We ran rev-vdW-DF2 on PbO (I4/mmm) and found that its net moment is 0.00 μB/atom. When OsAlGe (P4mm) is calculated with DFT-r2SCAN, the net moment is 0.00 μB/atom. We ran DFT-PBE on SrLaDyMgS5 (Cmc2_1) (remark: 4f moments left out) and found that its net moment is 0.00 μB/atom. When SrLaH6 (R-3m) is calculated with DFT-r2SCAN, the net moment is 0.00 μB/atom. We ran r2SCAN+U on SrMn2O4 (P2_1/m) and found that its net moment is 0.00 μB/atom. We ran DFT-PBE on thenardite-type Cd2SiO4 and found that its net moment is 0.00 μB/atom. When LuCu5S4 (Pmn2_1) is calculated with DFT-r2SCAN, the net moment is 0.00 μB/atom. When U3Be2 (P6/mmm) is calculated with DFT-r2SCAN, the net moment is 0.00 μB/atom.